Simulation summary

According to DFT (PBEsol), vacancy-compensated Si-doped zinc-blende Zn0.67Mg0.33O (Si on 2.08% and vacancies on 2.08% of cation sites) (fully relaxed Zn30Mg16SiO48 supercell, one special quasi-random structure) (remark: not checked against measurements) has a total energy difference with respect to the wurtzite phase of 24.9 meV per formula unit.
According to HSE06 on r2SCAN+rVV10 geometries, zinc blende AlN with Mg on 25% of the cation sites and Hf on 25% of the cation sites (stress-free, one quasi-random Al24Mg12Hf12N48 cell) (remark: not checked against measurements) has a total energy difference with respect to the wurtzite phase of -23.8 meV per formula unit.
At the DFT-LDA level, layered hexagonal (held flat) AlN with In on 16.7% of the cation sites and La on 16.7% of the cation sites (stress-free, one quasi-random Al32In8La8N48 cell) (remark: not checked against measurements) shows a total energy difference with respect to the wurtzite phase of 294.0 meV per formula unit.
According to DFT (PBEsol), zinc blende AlN co-doped with 12.5% Zn and 4.17% W on the cation sites (fully relaxed Al40Zn6W2N48 supercell, one special quasi-random structure) (remark: not checked against measurements) has a total energy difference with respect to the wurtzite phase of 23.3 meV per formula unit.
According to r2SCAN meta-GGA, rocksalt-structured GaN with 4.17% of its cation sites taken by Be and 4.17% by Si (fully relaxed Ga44Be2Si2N48 supercell, one special quasi-random structure) (remark: the same calculation in r2SCAN+rVV10 missed its lab check) has a total energy difference with respect to the wurtzite phase of 951.0 meV per formula unit.
According to r2SCAN+rVV10, rocksalt-structured AlN with 4.17% of its cation sites taken by Sr and 4.17% by Hf (fully relaxed Al44Sr2Hf2N48 supercell, one special quasi-random structure) (remark: this method missed its lab check) has a total energy difference with respect to the wurtzite phase of 360.2 meV per formula unit.
According to DFT (PBEsol), rocksalt-structured ZnO with 4.17% of its cation sites taken by Na and 4.17% by B (fully relaxed Zn44Na2B2O48 supercell, one special quasi-random structure) (remark: the same calculation in r2SCAN+rVV10 missed its lab check) has a total energy difference with respect to the wurtzite phase of 213.7 meV per formula unit.
At the DFT-LDA level, zinc blende Al0.75Sc0.25N co-doped with 4.17% Zn and 4.17% Zr on the cation sites (fully relaxed Al32Sc12Zr2Zn2N48 supercell, one special quasi-random structure) (remark: not checked against measurements) shows a total energy difference with respect to the wurtzite phase of 104.7 meV per formula unit.
According to r2SCAN meta-GGA, rocksalt-structured AlN with 12.5% of its cation sites taken by In and 12.5% by Gd (fully relaxed Al36In6Gd6N48 supercell, one special quasi-random structure) (remark: the same calculation in r2SCAN+rVV10 missed its lab check) has a total energy difference with respect to the wurtzite phase of 486.1 meV per formula unit.
At the DFT-LDA level, GaN:Li,Ti (8.33 and 16.7 cat%, respectively), layered hexagonal structure with the layers fixed flat (fully relaxed Ga36Ti8Li4N48 supercell, one special quasi-random structure) (remark: not checked against measurements) shows a total energy difference with respect to the wurtzite phase of 268.0 meV per formula unit.
According to r2SCAN+rVV10, zinc blende Al0.75Sc0.25N co-doped with 8.33% Mg and 8.33% Ti on the cation sites (fully relaxed Al28Sc12Ti4Mg4N48 supercell, one special quasi-random structure) (remark: not checked against measurements) has a total energy difference with respect to the wurtzite phase of 115.7 meV per formula unit.
At the r2SCAN+rVV10 level, zincblende BeO with 25% Mg cation substitution (fully relaxed Be36Mg12O48 supercell, one special quasi-random structure) (remark: not checked against measurements) shows a total energy difference with respect to the wurtzite phase of 51.9 meV per formula unit.
At the DFT (PBEsol) level, AlN:Ga,La (4.17 and 4.17 cat%, respectively), layered hexagonal structure with the layers fixed flat (fully relaxed Al44Ga2La2N48 supercell, one special quasi-random structure) (remark: not checked against measurements) shows a total energy difference with respect to the wurtzite phase of 233.6 meV per formula unit.
According to r2SCAN meta-GGA, rocksalt-structured GaN with 12.5% of its cation sites taken by Li and 25% by Zr (fully relaxed Ga30Zr12Li6N48 supercell, one special quasi-random structure) (remark: the same calculation in r2SCAN+rVV10 missed its lab check) has a total energy difference with respect to the wurtzite phase of 316.9 meV per formula unit.
At the r2SCAN+rVV10 level, rock salt AlN with Ca on 8.33% of the cation sites and Sn on 8.33% of the cation sites (stress-free, one quasi-random Al40Ca4Sn4N48 cell) (remark: this method missed its lab check) shows a total energy difference with respect to the wurtzite phase of 337.1 meV per formula unit.
According to HSE06 on r2SCAN+rVV10 geometries, zinc blende AlN co-doped with 4.17% B and 4.17% Lu on the cation sites (fully relaxed Al44B2Lu2N48 supercell, one special quasi-random structure) (remark: not checked against measurements) has a total energy difference with respect to the wurtzite phase of 58.6 meV per formula unit.
According to DFT (PBEsol), GaN:Mg,Ta (8.33 and 4.17 cat%, respectively), layered hexagonal structure with the layers fixed flat (fully relaxed Ga42Mg4Ta2N48 supercell, one special quasi-random structure) (remark: not checked against measurements) has a total energy difference with respect to the wurtzite phase of 371.0 meV per formula unit.
According to DFT-LDA, AlN:Ca,Sn (12.5 and 12.5 cat%, respectively), layered hexagonal structure with the layers fixed flat (fully relaxed Al36Ca6Sn6N48 supercell, one special quasi-random structure) (remark: not checked against measurements) has a total energy difference with respect to the wurtzite phase of 199.8 meV per formula unit.
At the HSE06 on r2SCAN+rVV10 geometries level, zinc blende Al0.75Sc0.25N with P on 4.17% of the anion sites (stress-free, one quasi-random Al36Sc12P2N46 cell) (remark: not checked against measurements) shows a total energy difference with respect to the wurtzite phase of 104.9 meV per formula unit.
According to DFT (PBEsol), rocksalt-structured AlN with 8.33% of its cation sites taken by B and 8.33% by Y (fully relaxed Al40B4Y4N48 supercell, one special quasi-random structure) (remark: the same calculation in r2SCAN+rVV10 missed its lab check) has a total energy difference with respect to the wurtzite phase of 256.5 meV per formula unit.
According to r2SCAN meta-GGA, rock salt Al0.67Sc0.33N with Ca on 8.33% of the cation sites and Si on 8.33% of the cation sites (stress-free, one quasi-random Al24Sc16Si4Ca4N48 cell) (remark: the same calculation in r2SCAN+rVV10 missed its lab check) has a total energy difference with respect to the wurtzite phase of 217.9 meV per formula unit.
According to r2SCAN meta-GGA, zinc blende GaN with Mg on 4.17% of the cation sites and Ge on 4.17% of the cation sites (stress-free, one quasi-random Ga44Mg2Ge2N48 cell) (remark: not checked against measurements) has a total energy difference with respect to the wurtzite phase of 22.4 meV per formula unit.
At the HSE06 on r2SCAN+rVV10 geometries level, rock salt Al0.75Sc0.25N with Zn on 8.33% of the cation sites and Hf on 8.33% of the cation sites (stress-free, one quasi-random Al28Sc12Hf4Zn4N48 cell) (remark: the same calculation in r2SCAN+rVV10 missed its lab check) shows a total energy difference with respect to the wurtzite phase of 114.1 meV per formula unit.
According to DFT (PBEsol), zinc blende GaN co-doped with 12.5% Li and 25% Ti on the cation sites (fully relaxed Ga30Ti12Li6N48 supercell, one special quasi-random structure) (remark: not checked against measurements) has a total energy difference with respect to the wurtzite phase of 81.2 meV per formula unit.
At the DFT-LDA level, cubic rocksalt (B1) ZnO with 16.7% cobalt substitution on the cation sublattice (fully relaxed Zn40Co8O48 supercell, one special quasi-random structure) (remark: the same calculation in r2SCAN+rVV10 missed its lab check; a structure has almost no gap, so the k-mesh may be too coarse) shows a total energy difference with respect to the wurtzite phase of 166.0 meV per formula unit.
At the r2SCAN+rVV10 level, AlN:Mg,Ge (25 and 25 cat%, respectively), layered hexagonal structure with the layers fixed flat (fully relaxed Al24Mg12Ge12N48 supercell, one special quasi-random structure) (remark: not checked against measurements) shows a total energy difference with respect to the wurtzite phase of 265.2 meV per formula unit.
According to HSE06 on r2SCAN+rVV10 geometries, zinc blende AlN co-doped with 12.5% Sr and 12.5% Hf on the cation sites (fully relaxed Al36Sr6Hf6N48 supercell, one special quasi-random structure) (remark: not checked against measurements) has a total energy difference with respect to the wurtzite phase of 79.4 meV per formula unit.
At the HSE06 on r2SCAN+rVV10 geometries level, zinc blende AlN co-doped with 16.7% Zn and 16.7% Ge on the cation sites (fully relaxed Al32Zn8Ge8N48 supercell, one special quasi-random structure) (remark: not checked against measurements) shows a total energy difference with respect to the wurtzite phase of 5.0 meV per formula unit.
At the HSE06 on r2SCAN+rVV10 geometries level, layered hexagonal (held flat) Al0.67Sc0.33N with Ca on 2.08% of the cation sites and Si on 2.08% of the cation sites (stress-free, one quasi-random Al30Sc16SiCaN48 cell) (remark: not checked against measurements) shows a total energy difference with respect to the wurtzite phase of 81.9 meV per formula unit.
According to DFT (PBEsol), rocksalt-structured ZnO with 16.7% of its cation sites taken by Li and 16.7% by Sc (fully relaxed Zn32Li8Sc8O48 supercell, one special quasi-random structure) (remark: the same calculation in r2SCAN+rVV10 missed its lab check) has a total energy difference with respect to the wurtzite phase of 3.8 meV per formula unit.
At the r2SCAN meta-GGA level, zinc blende AlN co-doped with 2.08% Li and 4.17% Ti on the cation sites (fully relaxed Al45Ti2LiN48 supercell, one special quasi-random structure) (remark: not checked against measurements) shows a total energy difference with respect to the wurtzite phase of 59.3 meV per formula unit.
At the r2SCAN+rVV10 level, layered hexagonal (held flat) AlN with B on 4.17% of the cation sites and Gd on 4.17% of the cation sites (stress-free, one quasi-random Al44B2Gd2N48 cell) (remark: not checked against measurements) shows a total energy difference with respect to the wurtzite phase of 273.4 meV per formula unit.